{"compound": "Cl substituting for Ir at the coincidence interface of IrAl(110) with Ta-terminated WC-type TaN(0001)", "system": "one solute atom per 1.14 nm², matched at 9:16 surface cells, rotated by 5.9°, TaN strained by -0.4% and -4.2%", "method": "r2SCAN", "remark": "not checked against measurements; an idealized interface, with no sites tried inside the TaN", "E_seg at the most stable segregation site, relative to a substitutional site in bulk IrAl (negative if bound) [eV]": -1.63}